First-principles data

vdW-DF2 gives H$_{2}$Se on clean Mo(110) (not dissociated, surface concentration 0.89E14 cm-2) (remark: at best metastable, as a reacted form is lower in r2SCAN+rVV10) a shortest bond from adsorbate Se to surface Mo of 2.75 Å.